| Compound | Symmetry | Method | Result |
|---|---|---|---|
| α-CoI2(10-12) surface | - | r2SCAN+rVV10 | surface formation energy 0.28 J/m^2 |
| Ba3SeO6(11-1) surface | C2/m, no. 12 | r²SCAN | surface formation energy 0.68 J/m^2 |
| V3GeN | Cmcm, no. 63 | r²SCAN | enthalpy of formation -0.80 eV atom⁻¹ |
| TiMnLa2O6 | P21/c, no. 14 | HSE | calculated smallest direct gap 3.09 eV |